First-principles data

According to Boltzmann equation in r2SCAN, with Zn's mass set to 24.3, Zn2VN3 (#36) (temperature: 300, mass of: Zn, mass: 24.3) has a relative coherence contribution to the lattice thermal conductivity at room temperature (BTE, r2SCAN, one element's mass changed) of 0.65 %, a Γ_4ph/Γ_total of heat-carrying phonons at room temperature (r2SCAN, BTE, mass of one element changed) of 5.4 %, a mean free path above which phonons carry half of the heat at room temperature (Boltzmann transport equation, r²SCAN, altered mass for one element) of 252.7 nm, a lattice thermal conductivity along the a axis at room temperature from the Boltzmann transport equation in r2SCAN with the atomic mass of one element changed of 45.67 W/(m K), a r2SCAN lattice thermal conductivity κ_lat in the b direction at room temperature from the Boltzmann transport equation with one element's mass altered of 47.68 W/(m K) and a r²SCAN Boltzmann transport lattice thermal conductivity κ_lat along c at room temperature with an artificial mass for one element of 47.92 W/(m K). According to Boltzmann equation in r2SCAN, with Th's mass set to 91.2, Ca6ThO8 (#225) (temperature: 300, grain: 20, mass of: Th, mass: 91.2) has a relative coherence contribution to the lattice thermal conductivity at room temperature (BTE, r2SCAN, one element's mass changed) of 10.31 %, a Γ_4ph/Γ_total of heat-carrying phonons at room temperature (r2SCAN, BTE, mass of one element changed) of 10.7 %, a mean free path above which phonons carry half of the heat at room temperature (Boltzmann transport equation, r²SCAN, altered mass for one element) of 26.5 nm, a lattice thermal conductivity along the a axis at room temperature from the Boltzmann transport equation in r2SCAN with the atomic mass of one element changed of 4.55 W/(m K), a r2SCAN lattice thermal conductivity κ_lat in the b direction at room temperature from the Boltzmann transport equation with one element's mass altered of 4.55 W/(m K) and a r²SCAN Boltzmann transport lattice thermal conductivity κ_lat along c at room temperature with an artificial mass for one element of 4.55 W/(m K).